First-principles data

MACE-MPA-0 (machine-learned potential) run on Al2 Hg3 Se6 [R3] finished: B0 = 28 GPa
HSE06+D3 run on In4 S3 Se5 [Cm], Cm chemical order, 40% hetero-pairs finished: theoretical density = 5.192 g/cm^3, mean distance to the closest neighbouring atom = 2.461 Å, lattice parameter a = 22.44 Å, unit-cell parameter b = 3.849 Å, c = 7.194 Å, β angle of the conventional unit cell = 102.0 °
HSE run on Cr3 Ga1 Se8 Ti1 [R3m], magnetic configuration: parallel finished: net spin moment = 0.69 μB per atom
GGA-PBEsol run on Cd2 Hg4 Se3 Te3 [P3m1] finished: elastic constant C44 = 12.23 GPa, Poisson's ratio (Voigt–Reuss–Hill average) = 0.361, longitudinal wave speed cL in a polycrystal = 2.988 km s⁻¹, S-wave velocity of the polycrystalline material = 1.395 km s⁻¹, Debye temperature from elastic wave velocities = 148.0 K